Calculated properties

formula & space group & system & method & remark & surface energy [J m⁻²] \\
\hline
CsMo$_3$S$_3$ & P6$_3$/m, no. 176 & (0001) facet, t$_{film}$ = 4.4 Å & r2SCAN meta-GGA & - & 0.90 \\
TaMoAs$_2$ & P$\bar{3}$m1, no. 164 & (10$\bar{1}$0) facet, t$_{film}$ = 5.7 Å & HISS+SOC & doubtful: it includes the strain energy of another functional's geometry & 1.31 \\
Ca$_2$YAu$_2$AgIn$_3$ & Amm2, no. 38 & (010) facet, t$_{film}$ = 6.8 Å & MACE-MPA-0 (machine-learned potential) & - & 0.78 \\
BaCaLa & P4/nmm, no. 129 & (100) facet, t$_{film}$ = 7.8 Å & r²SCAN+SOC & - & 0.55 \\
Sr$_4$Au$_2$N & I4/mmm, no. 139 & (100) facet, t$_{film}$ = 10.1 Å & MACE-MPA-0 (machine-learned potential) & - & 0.34 \\
HgGa$_2$Po$_4$ & I$\bar{4}$2m, no. 121 & (101) facet, t$_{film}$ = 5.5 Å & r²SCAN+SOC & doubtful: it includes the strain energy of another functional's geometry & 0.29 \\
Fe$_4$CoPd$_2$Ni & P4mm, no. 99 & (110) facet, t$_{film}$ = 9.4 Å & EAM (force field) & - & 1.70 \\
CaTi$_2$WO$_8$ & C2/m, no. 12 & (100) facet, t$_{film}$ = 10.5 Å & HSE06 hybrid DFT & - & 0.60 \\
CdSnZn$_2$Te$_4$ & C2/m, no. 12 & (100) facet, t$_{film}$ = 6.8 Å & r2SCAN meta-GGA & - & 0.28 \\
Sc4NbCo5 & P4/mmm & (101) surface, 12.1 Å film & r2SCAN meta-GGA & - & 2.26 \\
Pd$_4$Au$_2$Cu$_5$ & C2/m, no. 12 & (100) facet, t$_{film}$ = 12.8 Å & HSE06 hybrid DFT & doubtful: it includes the strain energy of another functional's geometry & 1.47 \\
Co$_2$AuCuSn$_4$ & P$\bar{3}$m1, no. 164 & (11$\bar{2}$0) facet, t$_{film}$ = 10.1 Å & r2SCAN meta-GGA & - & 1.18 \\
PtPd$_2$Au & C2/m, no. 12 & (11$\bar{2}$0) facet, t$_{film}$ = 6.9 Å & r2SCAN meta-GGA & - & 1.67 \\
Ba$_2$ThCu$_2$S$_5$ & C2/m, no. 12 & (010) facet, t$_{film}$ = 4.1 Å & HSE06 hybrid DFT & - & 0.55 \\
La$_2$Se$_3$ & P2$_1$/m, no. 11 & (100) facet, t$_{film}$ = 8.2 Å & DFT (PBEsol) & - & 0.47 \\
MgLaPd$_4$In$_2$ & R$\bar{3}$m, no. 166 & (11$\bar{2}$0) facet, t$_{film}$ = 9.1 Å & HSE06 hybrid DFT & doubtful: it includes the strain energy of another functional's geometry & 1.06 \\
AgPSe & Pnma, no. 62 & (100) facet, t$_{film}$ = 6.1 Å & DFT (PBEsol) & - & 0.20 \\
CeRuSn & C2/m, no. 12 & (010) facet, t$_{film}$ = 9.5 Å & N12 & doubtful: it includes the strain energy of another functional's geometry & 1.28 \\
In$_4$GeS$_3$ & I4/mmm, no. 139 & (100) facet, t$_{film}$ = 8.4 Å & r2SCAN meta-GGA & - & 0.38 \\
Ir$_2$Co$_3$Ag & P3m1, no. 156 & (11$\bar{2}$0) facet, t$_{film}$ = 6.6 Å & SevenNet-0 (machine-learned potential) & - & 2.17 \\
CrBr$_2$ & P4$_2$/mnm, no. 136 & (001) facet, t$_{film}$ = 9.4 Å & TM & doubtful: it includes the strain energy of another functional's geometry & 0.63 \\
Sr$_2$Ni$_3$ & P$\bar{3}$m1, no. 164 & (10$\bar{1}$0) facet, t$_{film}$ = 14.0 Å & r2SCAN meta-GGA & - & 1.16 \\
ordered ZnS$_{0.25}$Se$_{0.75}$ & P3m1, no. 156 & (11$\bar{2}$0) facet, t$_{film}$ = 9.8 Å & SCAN+rVV10 & doubtful: it includes the strain energy of another functional's geometry & 0.48 \\
CoPt$_2$Cu & R3m, no. 160 & (11$\bar{2}$0) facet, t$_{film}$ = 6.7 Å & EAM (force field) & - & 2.37 \\